DFT results

When In2AlP2As (P-3m1) is calculated with HSE06 (remark: without LO-TO splitting), the highest-frequency Γ mode without LO–TO splitting is 285 cm^-1. We ran GGA-PBEsol on ordered Mg0.5Hg0.5S (P3m1) and found that its mean atomic volume is 24.0 Å³/atom. We ran evGW@r2SCAN on GaN (P42/mnm) (at 8 GPa) and found that its calculated VBM–CBM gap is 3.82 eV. In experiments on GaN (wurtzite, P63mc) at ambient pressure, the band gap is 3.5 eV (300 K). We ran LDA on Zr3Ti2Zn (P4/mmm) and found that its calculated VBM–CBM gap is 0.00 eV. When Be2AuGaSe4 (I-42m) is calculated with PBEsol+D3(BJ), the ΔH_f is -0.45 eV per atom. We ran r²SCAN on Mg3Pd2Ag3 (P-62m) and found that its mean atomic volume is 17.1 Å³/atom. When Ta2O5 (Cmmm) ([100]–[010] shear strain: +2.4%) is calculated with TASK, the calculated VBM–CBM gap is 3.21 eV. Measurements on Ta2O5 (phase not stated) find a band gap of 4.0 eV (n-type). We ran r²SCAN on Ga4AlBN6 (R3) (+1% [0001] uniaxial strain) and found that its low-frequency dielectric constant is 10.0.